DFT results

Crystal	Symmetry	Functional	Formation energy per atom [eV/atom]	lab value
orthorhombic LiNH2SO3	No. 29	r²SCAN	-1.23	-
orthorhombic La7PS5	No. 63	r²SCAN+rVV10	-2.14	-
rhombohedral Rb4LiCe3Te8	No. 166	r²SCAN+rVV10	-1.42	-
monoclinic Ba2GdCl7	No. 14	r²SCAN+rVV10	-2.91	-
triclinic CoNb2S6	No. 2	r²SCAN+rVV10	-0.92	-
trigonal BaZr(PO4)2	No. 147	r²SCAN	-3.08	-
monoclinic Na2ZrSn3Se6	No. 12	r²SCAN+rVV10	-0.96	-
cubic Gd4IrIn	No. 216	r²SCAN	-0.60	-
tetragonal Sr2ZnO2Cl2	No. 139	r²SCAN	-2.56	-
orthorhombic Cu(NH3)2Cl2	No. 63	r²SCAN+rVV10	-0.61	Cu(NH3)2Cl2 (phase not stated): formation enthalpy = -491 kJ/mol (single crystal)
rhombohedral LiAg2SbCl6	No. 146	r²SCAN	-1.04	-
rhombohedral La2RhSi	No. 160	r²SCAN+rVV10	-0.75	-